Computed values

Task: estimate the MACE-MPA-0 (machine-learned potential) result for a (100)-oriented surface of UGeTe [I4/mmm, no. 139] (d_slab = 8.1 Å).
Answer: surface formation energy 0.95 J/m²

Q: What does HSE06 give for a (11-20)-oriented surface of Co₄PdNi [P-6m2, no. 187] (d_slab = 7.6 Å)?
A: The net magnetic moment μ is 1.53 μB/atom.

Q: What does N12 give for a (110)-oriented surface of CsPdBr₃ [C2/c, no. 15] (d_slab = 12.7 Å)?
A: The electron affinity χ is 3.89 eV.

Q: What does r²SCAN+SOC give for the (100) surface of ZrNbSb [Pnma] (14.7 Å film)?
A: The work function φ is 2.98 eV.

Q: What does r2SCAN give for ordered SrPdSi₀.₅Ge₂.₅ [Amm2, no. 38]?
A: The average volume per atom is 20.3 Å3/atom.

Task: estimate the HSEsol result for a (100)-oriented surface of Cs₂AuH₅ [I4mm, no. 107] (d_slab = 9.3 Å).
Answer: IP 3.60 eV

Task: estimate the MACE-MPA-0 (machine-learned potential) result for SiSO [I212121].
Answer: K0 34 GPa

Q: What does PBEsol give for a (101)-oriented surface of MgSc₃Au₂ [P4/mmm, no. 123] (d_slab = 13.0 Å)?
A: The work function φ is 3.76 eV.

Task: estimate the PET-OMat-S (machine-learned potential) result for the point defect As_Sn in Ca₆Sn₂NF [I4/mmm, no. 139] (1 of 6 replaced).
Answer: substitutional energy -0.08 eV

Task: estimate the HSE06 result for the point defect P_Te in alpha-tellurium dioxide (1 of 8 replaced) (remark: doubtful).
Answer: calculated energy gap between occupied and unoccupied states 0.659 eV

Task: estimate the PBEsol result for a (001) thin film of Ta₂Rh₂In (approximately 8 Å thick, indexed in the ordered unit cell, with Nb on the outermost Ta sites).
Answer: work function φ 4.34 eV

Q: What does r²SCAN+rVV10 give for Fe₅CoPd₃Pt [Pmm2, no. 25]?
A: The electronic density of states near the Fermi level (within about 0.4 eV) is 0.711 states/eV per atom, the spin polarization around the Fermi energy is -65.41 % and the max. atomic spin moment ms is 3.314 μB.